Computed values

SrPbAlNbO6 in F-43m by LAK (remark: doubtful: the cell and its end members may not have kept one structure) → mixing energy relative to Sr2AlNbO6 and Pb2AlNbO6 in the Fm-3m structure -0.032 meV atom⁻¹